DFT results

triclinic Y4Si3H4Br4F10 [P-1, #2]; r2SCAN meta-GGA; bulk modulus B0: 19 GPa
Rh2P [Fm-3m]; r2SCAN meta-GGA; bulk modulus B0: 247 GPa
orthorhombic NaDyF4 [Pnma, #62]; r2SCAN meta-GGA; bulk modulus B0: 80 GPa
trigonal Bi6PoTe2 [P-3m1, #164]; r2SCAN+D4; bulk modulus B0: 32 GPa
rhombohedral In3Se2S2 [R-3m, #166]; r2SCAN+rVV10; bulk modulus B0: 42 GPa
tetragonal K2NiF5 [P4/mmm, #123]; r2SCAN+U; bulk modulus B0: 30 GPa
rhombohedral CaHf5TiTaCo7Sb8 [R3m, #160]; DFT (PBEsol); bulk modulus B0: 126 GPa
Zn5Be4Fe3Si6O24 [P1]; r2SCAN+U; bulk modulus B0: 141 GPa
CaZr2N3 [C2/m]; r2SCAN meta-GGA; bulk modulus B0: 205 GPa
cubic InNbO3 [Fd-3m, #227]; r2SCAN meta-GGA; bulk modulus B0: 129 GPa
monoclinic HfCr6Ge5As [Pm, #6]; r2SCAN meta-GGA; bulk modulus B0: 87 GPa
orthorhombic CsRbWO2F4 [Ama2, #40]; r2SCAN meta-GGA; bulk modulus B0: 27 GPa
cubic FeBe4Al [F-43m, #216]; DFT (PBEsol); bulk modulus B0: 157 GPa
cubic SnS2 (tin(IV) sulfide) [Fd-3m, #227]; r2SCAN meta-GGA; bulk modulus B0: 45 GPa [expt.: SnS2 (berndtite, P-3m1): bulk modulus 29 GPa (single crystal, linear P-V fit to 5 GPa, static compression)]
rhombohedral CaCoAl4As2 [R-3m, #166]; r2SCAN meta-GGA; bulk modulus B0: 83 GPa
hexagonal Sc7B10S2 [P-6m2, #187]; r2SCAN meta-GGA; bulk modulus B0: 171 GPa